Computed values

YAuP2 [P4/nmm] by r²SCAN → DOS(EF) (with SOC) 0.22 per eV per atom
rhombohedral NiTeF2 [R-3m, no. 166] by r2SCAN+U+rVV10 → DOS(EF) (with SOC) 0.25 per eV per atom
orthorhombic BiMn2OsO8 (bismuth manganese osmium oxide) [Cmmm, no. 65] by r2SCAN+U → DOS(EF) (with SOC) 0.22 per eV per atom
orthorhombic SnTaV2O8 (tin tantalum vanadium oxide) [Cmmm, no. 65] by r2SCAN+U → DOS(EF) (with SOC) 0.13 per eV per atom
orthorhombic intermetallic NaHg5 [Cmmm, no. 65] by r²SCAN → DOS(EF) (with SOC) 0.33 per eV per atom
tetragonal ordered SrMg0.5Zn1.5Sn2 [P-4m2, no. 115] by r²SCAN → DOS(EF) (with SOC) 0.21 per eV per atom
Cu3Au-type Pt3Cd by r²SCAN → DOS(EF) (with SOC) 0.88 per eV per atom
LaPtAgAl2 [P4/nmm] by r²SCAN → DOS(EF) (with SOC) 0.62 per eV per atom